Computed values

## MnNi5, (10-10) surface slab, approximately 7 Å in thickness, {11-20}-oriented in the parent hexagonal frame, palladium in place of the outermost nickel
hybrid DFT (HSE06) results
net moment: 1.2 μB per atom

## Sc3CuAl2 (space group P4/mmm), (101) surface, 6.1 Å film
DFT (r2SCAN) results
density of states within about 0.2 eV of the Fermi level: 0.772 states/eV per atom

## Al2As3Ga8N4P3 (space group Pm)
hybrid DFT (HSE06) results
remark: doubtful: it includes the strain energy of another functional's geometry
energy of mixing from Ga4AlN2P3 and Ga4AlN2As3 in the R3m structure: 4.180 meV/atom

## Cu2Pd5 (space group C2/m)
MACE-MPA-0 (machine-learned potential) results
energy of formation: -0.1 eV per atom

## MnPdS2 (10-10) (space group R-3m), 5.4 Å thick film
DFT (r2SCAN) results
net moment: 0.8 μB per atom

## Ca3OSi (space group Imma), Hf substitutional on Ca (10-fold site), site fraction 1/18
DFT (r2SCAN) results
substitution energy: 2.2 eV

## Ag4Au3Mg2 (space group C2/m)
HLE17 results
density of states within about 0.2 eV of the Fermi level: 0.238 states/eV per atom

## CsKO (001) (space group C2/m), 6.8 Å thick film
DFT (LDA) results
remark: doubtful: it includes the strain energy of another functional's geometry
surface energy: 0.3 J/m²

## Pd4PtTa2 (100) (space group C2/m), 4.4 Å thick film
hybrid DFT (HSE06) results
work function: 4.4 eV

## As5Ge (space group C2/m)
RPA@r2SCAN results
remark: doubtful: it includes the strain energy of another functional's geometry
energy of formation: 0.2 eV per atom

## LaNiSb (space group P63/mmc)
r2SCAN+rVV10 results
energy of formation: -1.0 eV per atom

## GeSi5 (space group Cc), B substituting for Si (site 3 of 5), 1 in 60
DFT (LDA) results
remark: doubtful: it includes the strain energy of another functional's geometry
substitution energy: 0.6 eV